DFT results

| Crystal | Symmetry | Theory | Mass that the first step takes up as Fe [%] |
|---|---|---|---|
| trigonal U5ON3 | P3m1 | r2SCAN meta-GGA | 57.0 |